DFT results

With r²SCAN, we obtain for MnNi6As [P4/mmm] a largest atomic moment of 3.57 μB, a magnetisation of 0.91 T, a size of the spin polarisation at Fermi level of 28 % and a lead of parallel spins over the best other order of 33 meV per magnetic atom.
Calculations on Mn2FeGe3 [P3] with r²SCAN yield a largest atomic moment of 3.13 μB, a magnetisation of 0.00 T, a size of the spin polarisation at Fermi level of 0.00 % and a lead of parallel spins over the best other order of -6 meV per magnetic atom.
With r2SCAN+rVV10, we obtain for UB4 [P4/mbm] a largest atomic moment of 1.82 μB, a magnetisation of 0.00 T, a size of the spin polarisation at Fermi level of 0.00 % and a lead of parallel spins over the best other order of -45 meV per magnetic atom.
Calculations on Mn2Ga3 [P4/m] with r²SCAN yield a largest atomic moment of 3.42 μB, a magnetisation of 0.00 T, a size of the spin polarisation at Fermi level of 0.00 % and a lead of parallel spins over the best other order of -84 meV per magnetic atom.
With HSEsol, we obtain for HfVO4 [P2/c] a largest atomic moment of 0.75 μB, a magnetisation of 0.00 T and a lead of parallel spins over the best other order of -1 meV per magnetic atom.
With r2SCAN+rVV10, we obtain for VGa15Bi8P8 [C2] a largest atomic moment of 1.88 μB, a magnetisation of 0.00 T and a lead of parallel spins over the best other order of -4 meV per magnetic atom.
Calculations on FePd3 [I4/mmm] with r²SCAN yield a largest atomic moment of 3.53 μB, a magnetisation of 0.85 T, a size of the spin polarisation at Fermi level of 33 % and a lead of parallel spins over the best other order of 123 meV per magnetic atom. Experiment gives FePd3 (Cu3Au type (L1_2), Pm-3m) a saturation moment per atom of 0.975 μB. Experiment gives FePd3 (Cu3Au type, Pm-3m) an ordered moment of 2.73 μB (for Fe, 300 K, neutron diffraction and magnetization).
Calculations on SrW2O6 [Pnma] with HSE yield a largest atomic moment of 0.23 μB and a magnetisation of 0.10 T.